First-principles data

La2MnCo3P4 (P-4m2), at the lattice parameters of La2MnIr3P4; GGA-PBEsol; DOS within ~0.2 eV of EF: 0.682 states/eV per atom; spin polarisation in the vicinity of the Fermi level: 15.05 %; shear modulus (VRH average): 60.60 GPa; modulus of elasticity (Hill average): 146.9 GPa; elastic tensor component C11: 172.9 GPa; elastic tensor component C12: 33.79 GPa
Ni3CuInBi (P3m1); TM; DOS within ~0.2 eV of EF: 0.483 states/eV per atom
CeRhIn (P-62m); rSCAN; DOS within ~0.2 eV of EF: 1.373 states/eV per atom
FeRh3 (P6_3/mmc); TM (remark: not the ground state); DOS within ~0.2 eV of EF: 1.265 states/eV per atom; spin polarisation in the vicinity of the Fermi level: 29.66 %; largest atomic spin magnetic moment: 3.031 μ_B
Si7C (Pm), pressurized to 10 GPa; r²SCAN; DOS within ~0.2 eV of EF: 0.067 states/eV per atom
Ca2SnPbAsP (P4mm), under biaxial strain of +3% in the (001) plane; GGA-PBEsol; DOS within ~0.2 eV of EF: 0.252 states/eV per atom; strain energy per atom: 16.26 meV atom⁻¹; avg. in-plane stress (+ = tension): 3.116 GPa
Zn2InSb2 (I4/mmm), under biaxial strain of +1.2% in the (110) plane; LDA (VWN); DOS within ~0.2 eV of EF: 0.323 states/eV per atom
CoPd2 (C2/m), without spin polarization; AM05; DOS within ~0.2 eV of EF: 2.537 states/eV per atom
Ni3Au2AgBi2 (Amm2), on the lattice of Ni3Au2AgSn2; OFR2; DOS within ~0.2 eV of EF: 0.515 states/eV per atom
Cd3In (Pm-3m), under biaxial strain of +1.6% in the (001) plane; GGA-PBEsol; DOS within ~0.2 eV of EF: 0.346 states/eV per atom; mean magnitude of the group velocity on the Fermi surface: 14.00 10⁵ m/s; avg. in-plane stress (+ = tension): 1.386 GPa
Ce2FeGe4 (Amm2), +2% uniaxial strain along [100], other dimensions held; r²SCAN; DOS within ~0.2 eV of EF: 1.108 states/eV per atom; spin polarisation in the vicinity of the Fermi level: 29.98 %; largest atomic spin magnetic moment: 1.859 μ_B
Sr2CoGe (R3m); GGA-PBEsol; DOS within ~0.2 eV of EF: 0.997 states/eV per atom; mean magnitude of the group velocity on the Fermi surface: 2.553 10⁵ m/s; polycrystalline Poisson's ratio ν (Hill average): 0.344
zinc silicon nitride (ZnSiN2) (R-3m), at the lattice parameters of ZnCN2; r²SCAN; DOS within ~0.2 eV of EF: 0.116 states/eV per atom
C15 NbCr2; LDA; DOS within ~0.2 eV of EF: 1.229 states/eV per atom
TaC (F-43m); WC; DOS within ~0.2 eV of EF: 0.360 states/eV per atom; mean magnitude of the group velocity on the Fermi surface: 6.974 10⁵ m/s
V5Ir4Pd (P4/mmm), at the lattice parameters of Nb5Ir4Pd; r²SCAN; DOS within ~0.2 eV of EF: 1.232 states/eV per atom
NiCu2 (C2/m), pressurized to 16 GPa; r²SCAN; DOS within ~0.2 eV of EF: 0.621 states/eV per atom
Co2PtNi2Al5 (P4mm); WC; DOS within ~0.2 eV of EF: 0.511 states/eV per atom
Ni3P (P6322); vdW-DF3-opt2; DOS within ~0.2 eV of EF: 0.423 states/eV per atom
Cu4Zn3 (I4/mmm); LDA; DOS within ~0.2 eV of EF: 0.272 states/eV per atom
RuCo4Ni (Amm2); vdW-DF; DOS within ~0.2 eV of EF: 1.162 states/eV per atom; spin polarisation in the vicinity of the Fermi level: -16.42 %; largest atomic spin magnetic moment: 1.643 μ_B
Pt2Pd3Si4 (P3m1), at 2.5 GPa; HISS; DOS within ~0.2 eV of EF: 0.242 states/eV per atom
PdTeSe (Pmn2_1); WC; DOS within ~0.2 eV of EF: 0.489 states/eV per atom
NiAs-type PtSn, strained +2.4% in shear between [11-20] and [1-100]; MS-PBEl; DOS within ~0.2 eV of EF: 0.350 states/eV per atom; mean magnitude of the group velocity on the Fermi surface: 10.08 10⁵ m/s; strain energy per atom: 0.372 meV atom⁻¹; shear stress component: 0.504 GPa